First-principles data

## SiO2 on Si(001), Si dangling bond (backed by three Si, a model of the Pb1 centre) with added OH near the interface, 0.7 Å into the Si from interface 2
HISS results
remark: one site in one model; the site was built around H, so may be tight; a lower structure may be missing; not checked against measurements
passivation reaction energy (negative if exothermic) exchanging atoms with O2 molecules and H2 molecules (Fermi level at mid-gap of Si): -4.48 eV
E(products) − E(reactants) for passivation by H2O yielding 1/2 H2, with ε_F at silicon midgap: -1.72 eV